Simulation summary

Within N12, NbO [Pm3̄m, cubic] (+1% strain applied along the [111] axis) is found to have an average DOS within approximately ±0.2 eV of the Fermi level of 0.382 states/eV per atom, a strain energy of 1.098 meV/atom and an axial stress under uniaxial loading (tensile positive) of 3.078 GPa.

Within rev-vdW-DF2, Sn₂Mg₂Sr [I4/mmm, tetragonal] is found to have an average DOS within approximately ±0.2 eV of the Fermi level of 0.385 states/eV per atom.

Within optB88-vdW, NiAs-type NbS [P6₃/mmc, hexagonal] is found to have an average DOS within approximately ±0.2 eV of the Fermi level of 0.703 states/eV per atom and an avg. Fermi velocity v_F of 4.987 10⁵ m/s.

Zr2N2Te [P63/mmc] (at 15 GPa) was studied in HSE, where its average DOS within approximately ±0.2 eV of the Fermi level equals 0.035 states/eV per atom.

Within r²SCAN, Ga₂Ti₄VTa [I4/mmm, tetragonal] (at the lattice parameters of TaVMn₄Ga₂) is found to have an average DOS within approximately ±0.2 eV of the Fermi level of 1.163 states/eV per atom.

Within vdW-DF3-opt1, Si₃Sn [Pm3̄m, cubic] (remark: doubtful) is found to have an average DOS within approximately ±0.2 eV of the Fermi level of 0.411 states/eV per atom.

Within GGA-PBEsol, Mo₈NbTa [Cmmm, orthorhombic] (+2% (001) biaxial strain) (remark: doubtful) is found to have an average DOS within approximately ±0.2 eV of the Fermi level of 0.502 states/eV per atom and a strain energy of 14.23 meV/atom.

Within MS-PBEl, 1T-TiS2 [P-3m1] (+3.6% shear strain between [1-100] and [11-20]) is found to have an average DOS within approximately ±0.2 eV of the Fermi level of 0.059 states/eV per atom.